DFT results

At the DFT-HSE06 level, BeSeO (P2$_1$3) shows a calculated E$_{gap}$ of 2.71 eV.
At the DFT (LDA) level, iodine incorporated on the selenium sublattice ($\mathrm{I_{Se}}$) in In$_3$Se (R$\bar{3}$m) (substituted fraction x = 1/7) shows a mean density of states in a window of roughly ±0.4 eV centred on E$_F$ of 0.412 states/eV per atom.